First-principles data

| Compound | Symmetry | Functional | Effective mass of electrons [m0] |
|---|---|---|---|
| GeO₆TiZn₂ | #146 | BEEF-vdW | 1.52 |
| As₂Ga₄SeSn | #121 | HSE06 | 0.05 |
| CuGaC4P4 | P-43m | PBEsol | 1.39 |
| AsBeCs | #187 | PBEsol | 0.33 |